Computed values

According to a collision-limit estimate on r²SCAN-D4//PBE0-D3(BJ), the gas-phase reaction [NiI2]2 → 2 NiI2 (remark: not checked against measurements; a ground state's spin is unsure) has a log10 of an upper bound on the high-pressure rate constant in s⁻¹ (200 °C) of 3.6, a log10 of an upper bound on the high-pressure rate constant in s⁻¹ (300 °C) of 6.1 and a log10 of an upper bound on the high-pressure rate constant in s⁻¹ (400 °C) of 7.8.

At the GGA-PBEsol level, rutile-phase TiO$_{2}$ (single-domain P42/mnm phase at 0 K, (001) thin film with -1% in-plane biaxial strain, axes as in undistorted rutile, a ≤ b, strain held fixed) (remark: the same calculation in r2SCAN+rVV10 missed its lab check; undoped rutile TiO2 comes out much too soft) shows a permittivity between fields of ±1 MV/cm (normal to the film) of 356, a polarization induced by 1 MV/cm (normal to the film) of 31.39 μC/cm² and an energy density stored at 1 MV/cm (normal to the film) of 11.77 J/cm³.